Computed values

Within SG4, Si (space group Ia-3) (+1.5% uniaxial strain along [001]) (remark: doubtful: differences from other cells or methods may come from unequal k-meshes, smearings or other settings; without LO-TO splitting) is found to have a highest zone-center phonon frequency of 471 cm⁻¹. In the lab, unstrained Si (diamond, Fd-3m) shows a highest zone-centre phonon of 520.2 cm⁻¹ (single crystal, 298 K, Raman scattering). Within GGA-PBEsol, ScMg2 (space group Cmcm) is found to have a lowest optical phonon at the zone centre (negative if imaginary) of 130.9 cm⁻¹.